Compound & Space group & Case & Functional & Remark & Result \\
\hline
alpha-alumina & - & Co$_{\mathrm{Al}}$, 1 × 10^20 defects per cm^3, each with charge -1 and 3 unpaired electrons, no phonon scattering by free carriers & HSE06 (partly with r2SCAN force constants) + T-matrix and Boltzmann transport & the same calculation in r2SCAN missed its lab check on dopants that give free carriers; the defect's scattering is probably a little low; leaves out scattering by the defect's spin or reorientation & mean phonon-defect scattering rate from the force-constant change alone (2 THz) 0.11 ns⁻¹; mean phonon-defect scattering rate from the force-constant change alone (3 THz) 0.57 ns⁻¹; mean phonon-defect scattering rate from the force-constant change alone (4 THz) 1.9 ns⁻¹; mean phonon-defect scattering rate from the force-constant change alone (6 THz) 15 ns⁻¹; mean phonon-defect scattering rate from the force-constant change alone (8 THz) 47 ns⁻¹; mean phonon-defect scattering rate from the force-constant change alone (12 THz) 90 ns⁻¹ \\
β-silicon carbide & - & Hf$_{\mathrm{C}}$, zero net charge, vacancy-interstitial-type complex with hafnium off-center, concentration 1x10^20 cm^-3 & PBEsol (partly with r2SCAN force constants) + T-matrix and Boltzmann transport & the same calculation in r2SCAN missed its lab check; from a small supercell, whose images affect the defect strongly & mean phonon-defect scattering rate from the force-constant change alone (2 THz) 0.66 ns⁻¹; mean phonon-defect scattering rate from the force-constant change alone (3 THz) 5.7 ns⁻¹; mean phonon-defect scattering rate from the force-constant change alone (4 THz) 110 ns⁻¹; mean phonon-defect scattering rate from the force-constant change alone (6 THz) 160 ns⁻¹; mean phonon-defect scattering rate from the force-constant change alone (8 THz) 170 ns⁻¹; mean phonon-defect scattering rate from the force-constant change alone (12 THz) 150 ns⁻¹ \\
aluminum nitride (AlN) & - & Ni$_{\mathrm{Al}}$, neutral defect with 3 unpaired electrons, concentration 1 × 10²⁰ cm⁻³ & r2SCAN + T-matrix and Boltzmann transport & this method missed its lab check; leaves out scattering by the defect's spin or reorientation & mean phonon-defect scattering rate from the force-constant change alone (2 THz) 0.065 ns⁻¹; mean phonon-defect scattering rate from the force-constant change alone (3 THz) 0.32 ns⁻¹; mean phonon-defect scattering rate from the force-constant change alone (4 THz) 1.0 ns⁻¹; mean phonon-defect scattering rate from the force-constant change alone (6 THz) 7.3 ns⁻¹; mean phonon-defect scattering rate from the force-constant change alone (8 THz) 41 ns⁻¹; mean phonon-defect scattering rate from the force-constant change alone (12 THz) 35 ns⁻¹ \\
MgO & Fm-3m & Ni on Mg's site, neutral, 2 unpaired electrons, 1e20 defects/cm³ & r2SCAN + T-matrix and Boltzmann transport & this method missed its lab check; leaves out scattering by the defect's spin or reorientation & mean phonon-defect scattering rate from the force-constant change alone (2 THz) 0.018 ns⁻¹; mean phonon-defect scattering rate from the force-constant change alone (3 THz) 0.091 ns⁻¹; mean phonon-defect scattering rate from the force-constant change alone (4 THz) 0.28 ns⁻¹; mean phonon-defect scattering rate from the force-constant change alone (6 THz) 1.3 ns⁻¹; mean phonon-defect scattering rate from the force-constant change alone (8 THz) 7.1 ns⁻¹; mean phonon-defect scattering rate from the force-constant change alone (12 THz) 16 ns⁻¹ \\
silicon (Si) & - & Rh$_{\mathrm{Si}}$, net charge +1 per defect, number density 1 x 10^20/cm^3, scattering by free charge carriers excluded & PBEsol (partly with r2SCAN force constants) + T-matrix and Boltzmann transport & the same calculation in r2SCAN missed its lab check on dopants that give free carriers; from a small supercell, whose images affect the defect strongly & mean phonon-defect scattering rate from the force-constant change alone (1 THz) 0.085 ns⁻¹; mean phonon-defect scattering rate from the force-constant change alone (1.5 THz) 0.43 ns⁻¹; mean phonon-defect scattering rate from the force-constant change alone (2 THz) 1.4 ns⁻¹; mean phonon-defect scattering rate from the force-constant change alone (3 THz) 49 ns⁻¹; mean phonon-defect scattering rate from the force-constant change alone (4 THz) 80 ns⁻¹; mean phonon-defect scattering rate from the force-constant change alone (6 THz) 82 ns⁻¹ \\
monoclinic gallium oxide & - & Ni$_{\mathrm{Ga}}$, octahedral Ga site, charge -1, 2 unpaired electrons, no free-carrier scattering, 1e20 defects/cm³ & PBEsol (partly with r2SCAN force constants) + T-matrix and Boltzmann transport & the same calculation in r2SCAN missed its lab check on dopants that give free carriers; the defect's scattering is probably a little low; leaves out scattering by the defect's spin or reorientation & mean phonon-defect scattering rate from the force-constant change alone (1.5 THz) 0.27 ns⁻¹; mean phonon-defect scattering rate from the force-constant change alone (2 THz) 1.0 ns⁻¹; mean phonon-defect scattering rate from the force-constant change alone (3 THz) 5.4 ns⁻¹; mean phonon-defect scattering rate from the force-constant change alone (4 THz) 17 ns⁻¹; mean phonon-defect scattering rate from the force-constant change alone (6 THz) 21 ns⁻¹ \\